Calculations on V_O near the HfO2/Si(001) interface (2.7 Å into the amorphous HfO2 from interface 1, the upper (001) face of Si against HfO2, total charge +2, reaction: H in the O vacancy + H on a nearby anion → the vacancy + H2) with HISS (remark: one path at one site in one model; not checked against measurements) yield a forward barrier of 1.08 eV.

With HISS, we obtain for a vacant oxygen site near the boundary between (001)-oriented SnO and its amorphous Al2O3 overlayer (6.0 Å into the amorphous Al2O3 from interface 1, total charge 0, reaction: the O vacancy + H2 → 2 H on its cations) (remark: one path at one site in one model; not checked against measurements) a forward barrier of 0.47 eV, a reverse barrier of 2.19 eV and a reaction energy (final less initial state) of -1.72 eV.

With PBE0-D3(BJ)//ωB97X-D3(BJ), we obtain for the gas-phase dissociative electron attachment e⁻ + Pd(OH)(dmap) → Pd(OH) + dmap⁻ (dmap: 1-dimethylamino-2-propoxo) (remark: not checked against measurements) a thermochemical threshold energy at 0 K of 1.31 eV.

With r²SCAN, we obtain for an Al vacancy near the interface of Al0.5Ga0.5N strained in-plane to the GaN(0001) lattice (3.5 Å into the Al0.5Ga0.5N from interface 2, the N face, (000-1), of GaN against Al0.5Ga0.5N, at a site bonded to 4 N) (remark: one site in one model; the defect moves or rebonds away from this site; not converged with the cell's size; a broken-symmetry spin state; the same calculation in HSE06 missed its lab check) an effective correlation energy U (charge +2) of -0.68 eV.

Calculations on a CuBiP2S6 monolayer isostructural with monolayer CuInP2S6 (in a form that is antipolar, with alternate rows of cells reversed, on the polar form's lattice) with r2SCAN+rVV10 (remark: not checked against measurements) yield an energy relative to the polar form of 3.2 meV per 10-atom cell.

With LAK on r2SCAN geometries, we obtain for an O atom (bonded to 2 Ga and 1 Zn; 3.08 Å from the defect) at interstitial H (charge -1; as H on metal; nearest metals Zn at 1.7 Å, Zn at 1.7 Å, Zn at 3.2 Å, Ga at 3.3 Å and Ga at 3.3 Å) in amorphous Ga-Zn mixed oxide with a molar Ga-to-Zn ratio of 1:1 (remark: such values missed their lab check; a learned potential made the glass; usually not the lowest form at this charge) a quadrupole coupling C_Q of ¹⁷O of -4.54 MHz.

With HSE06 ΔSCF on r2SCAN+rVV10 geometries, we obtain for a Hf atom (bonded to 4 N, and to O of the surface) of intact adsorbed Hf(NMe2)4 on NH2-, OH- and NH-terminated amorphous Si2N2O (1.7, 3.4 and 3.4 per nm², respectively) (coverage 0.85 per nm²) (remark: its lab check passed, but had no case like this; one small patch, and a learned potential made the glass; the surface is metastable, as it has a lower form; its calibration, in a metal, may not carry over; less sure for a transition metal in a compound) a core-level Hf 4f7/2 binding energy (from the vacuum level of the adsorbate-free surface, calibrated to one measured line) of 20.28 eV.

With r2SCAN+rVV10, we obtain for polar orthorhombic (Pca21) Hf0.5Zr0.5O2 with C on 1.56% of the anion sites and compensating vacancies on 1.56% of the O sites (stress-free, one quasi-random Hf16Zr16CO62 cell, uniform polarization reversal with oxygen crossing the cation planes, through Pbcm) a volume per cation site (at the transition state) of 32.94 Å³ and a calculated band gap (at the transition state) of 2.1 eV.

Calculations on an O atom (bonded to 1 Ga and 3 Zn; to 1 Ga and 2 Zn without the defect; 3.35 Å from the defect) at interstitial H (charge +1; as a hydroxyl; nearest metals Zn at 2.3 Å, Zn at 2.4 Å, Zn at 2.5 Å, Zn at 2.6 Å and In at 2.8 Å) in a-In–Ga–Zn–O with cation ratio In:Ga:Zn = 1:3:6 with r²SCAN (remark: such values missed their lab check; a learned potential made the glass; includes a lasting rearrangement of the glass) yield a quadrupole coupling C_Q of ¹⁷O of 2.47 MHz and a field-gradient asymmetry η of 0.61.

Calculations on F on O's site in amorphous In-Ga oxide (In:Ga = 2:1) (at an O site originally bonded to Ga at 1.90 Å, In at 2.03 Å, In at 2.18 Å) with HSE06 (remark: a learned potential made the glass; not checked against measurements; one site in one model) yield a Fermi level, counted upwards from the conduction band minimum, at which the ion takes two electrons and parts into a neutral O vacancy and a distant ion (charge +1) of 0.97 eV.

With binary-encounter-Bethe (BEB) theory on G0W0 levels//ωB97X-D3(BJ), we obtain for gaseous SiH2(NEtMe) (name: (ethylmethylamido)dihydridosilicon) (remark: not checked against measurements) a total electron-impact ionization cross section at 8 eV of 0.121 Å², a total electron-impact ionization cross section at 10 eV of 0.526 Å², a total electron-impact ionization cross section at 12 eV of 1.10 Å², a total electron-impact ionization cross section at 15 eV of 2.69 Å², a total electron-impact ionization cross section at 20 eV of 6.25 Å² and a total electron-impact ionization cross section at 30 eV of 11.3 Å².

Calculations on B on Al's site next to Sc on Al's site in wurtzite AlN in P63mc (charge +1, spin 1/2, about Cs symmetry, nucleus: B with 3 N at 1.48 to 1.53 Å, part of the defect, 2.77 Å from the atom with the most spin) with r2SCAN on HSE06 geometries yield a quadrupole coupling eQVzz/h of ¹¹B of 3.61 MHz and a net spin on the atom (in its Voronoi cell) of -0.002 electrons.

With G0W0@ωB97X-D3(BJ)//ωB97X-D3(BJ), we obtain for gaseous WCp(NO) (name: (cyclopentadienyl)(nitrosyl)tungsten) (remark: not checked against measurements; a ground state's spin is unsure; spin-contaminated) a binding energy of occupied level 19 (counted from the highest, with levels of like energy grouped) of 20.1 eV, a binding energy of occupied level 20 (counted from the highest, with levels of like energy grouped) of 20.5 eV, a binding energy of occupied level 21 (counted from the highest, with levels of like energy grouped) of 23.2 eV, a binding energy of occupied level 22 (counted from the highest, with levels of like energy grouped) of 27.6 eV and a binding energy of occupied level 23 (counted from the highest, with levels of like energy grouped) of 32.9 eV.

With r²SCAN, we obtain for the Mg(Ga)-Mn(Ga) associate in wurtzite gallium nitride (charge -1, Cs symmetry, local vibrational mode: the 4th highest of 4, in a phonon gap) (remark: its lab check passed, but had no case like this) an isotope shift of the harmonic wavenumber (²⁶Mg in place of ²⁴Mg at the defect's Mg) of -4.3 cm-1.

With r²SCAN, we obtain for polar orthorhombic (Pca21) Hf0.5Zr0.5O2 with N on 3.12% of the anion sites and compensating vacancies on 1.56% of the O sites ((111) film at +2% biaxial strain, one quasi-random Hf16Zr16O61N2 cell, single domain, axis 1 the long one and 3 along the polarization as counted from fluorite) (remark: not checked against measurements) an elastic constant C44 of 79 GPa, an elastic constant C55 of 60 GPa and an elastic constant C66 of 100 GPa.

Calculations on an O atom (neighbours Zn at 1.96 Å (which has 4 O), Zn at 2.00 Å (5 O), In at 2.16 Å (6 O), In at 2.18 Å (6 O)) in amorphous In-Zn mixed oxide with a molar In-to-Zn ratio of 1:5 (defect-free, quenched sample 1, 1 eV broadening, energy scale calibrated to ZnO's measured peak) with r2SCAN with a full core hole (remark: not checked against measurements; a learned potential made the glass) yield a peak cross-section of the O K-edge absorption (1st of 2 peaks) of 0.81 Mb and a peak cross-section of the O K-edge absorption (2nd of 2 peaks) of 0.91 Mb.